Simulation summary

Crystal; Symmetry; Case; experiment; Theory; Remark; Result
Zr2ScPo4Te2; C2/m; -; -; r²SCAN+rVV10; -; net magnetic moment μ 0.00 μB per atom
Mo Σ5(310) with B and C; -; -; -; VASP (PBEsol); -; "γ_GB -1.78 J m-2; interfacial separation energy 5.83 J m-2; GB expansion 0.461 Å"
MgPt7Ag; P312; -; -; DFT-PBE; -; ΔH_f -0.24 eV per atom
Mo2V2O11; P-1; -; -; r²SCAN+rVV10; -; ΔH_f -2.26 eV per atom
tantalum-doped WS2 with a dopant concentration of 10^20.7 cm⁻³, annealed at 425 °C after growth at 800 °C, an anion share of 0.7 and a hydrogen partial pressure of 10^−3.5 bar; -; -; -; VASP (PBEsol); hydrogen from H2 or its compound with the anion, whichever gives it the lower chemical potential; "log₁₀ of the free-hole density n_h in cm⁻³ 20.70; μ − μ_sat -0.0790 eV"
annealed (750 °C, 0.2 s) Ge stack of 30 nm with Ga at 3.2×10²⁰ per cm³ atop a substrate with P at 1×10¹⁷ per cm³; -; -; -; r²SCAN solubilities by mass action, with pair-diffusion equations; -; active surface dopant concentration N_s 31.9 10¹⁹ cm⁻³
Sc2O2ICl; Pmmn; -; -; HSE06+D3; -; average volume per atom 19.9 Å^3/atom
TaCu3Te2Se2 (110) surface; Cmm2; -; -; r²SCAN+D4; -; specific surface energy 0.53 J m-2
Cu2WSe4; I-42m; -; -; vdW-DF-cx; -; exfoliation energy per unit area 21.7 meV Å⁻²
Bi2Al10Mn7; P4/nmm; -; -; DFT (r2SCAN); the magnetic order is undecided; net magnetic moment μ 0.00 μB per atom
Mg2Li3SbTe2; P63mc; -; -; hybrid DFT (HSE06); -; theoretical direct band gap 2.64 eV
H|Ge1Si1|Cl at −1.5% strain with 17×10¹² holes per cm²; -; -; -; Quantum ESPRESSO (PBE, charged gate); -; "electric-field-induced change in E_g 40 meV; capacitance-equivalent SiO₂ thickness 1.67 nm"
Cu2ErP2 (0001) surface; P-3m1; -; -; RPBE; -; "DFT-RPBE NH3 dissociation barrier starting from the gas-phase molecule 1.57 eV; RPBE activation energy for NH3* dissociation 1.88 eV; RPBE energy of the NH3 dissociation transition state relative to the gas-phase molecule and clean surface 1.57 eV; adsorption energy of intact NH3 (RPBE) -0.31 eV; RPBE energy of NH3 fragments coadsorbed on neighboring sites 1.50 eV"
ScAgP2S6; P-31c; -; -; HSE06+D3; -; theoretical electronic band gap 2.95 eV
C in Al24Ga12N36; -; -; -; VASP (HSE06 on PBE+U geometries); -; "E_t − E_v 1.563 eV; hole capture barrier 0.518 eV; radiative electron trapping coefficient 0.483 10⁻¹³ cm³/s"
CdI2 (cadmium iodide); R-3m; -; -; r²SCAN+rVV10; -; net magnetic moment μ 0.00 μB per atom
LaTe3 (lanthanum tritelluride); Cmcm; -; density 6.88 g/cm³ (orthorhombic (pseudotetragonal)); vdW-DF3-opt2; -; "D_calc 6.79 g/cm^3; E_compound − E_competing phases -7 meV atom⁻¹; DOS at E_F 0.26 per eV per atom"
Pt2Ir2Rh; I4/mmm; -; -; DFT (r2SCAN); -; "D_calc 20.01 g/cm^3; E_compound − E_competing phases 37 meV atom⁻¹; cohesive energy 6.19 eV per atom; DOS at E_F 1.14 per eV per atom"
InTl3Cl4; Pm-3m; -; -; r²SCAN+rVV10; -; average volume per atom 32.0 Å^3/atom
NpGa2Si; Cmcm; -; -; DFT (r2SCAN); -; net magnetic moment μ 0.00 μB per atom
NaRa3SbO6; Cmcm; -; -; DFT (r2SCAN); -; average volume per atom 18.5 Å^3/atom
SnPtAc (10-12) surface; P63/mmc; -; -; r²SCAN+rVV10; -; E_vac − E_F 3.76 eV
Bi2YO4I (100) surface; P4/mmm; against: water; -; HSE06, with the vacuum from r²SCAN+rVV10; -; "ionisation potential at the HSE06 level 5.52 eV; electron affinity (EA) from the HSE06 hybrid functional 3.15 eV"
InNiLa2; Cmcm; -; -; DFT (r2SCAN); the magnetic order is undecided; "site magnetic moment (max.) 0.33 Bohr magnetons; μ_0M 0.08 T; abs(P(E_F)) 16 %; energetic preference for ferromagnetism over the lowest-lying alternative ordering 2 meV per magnetic atom"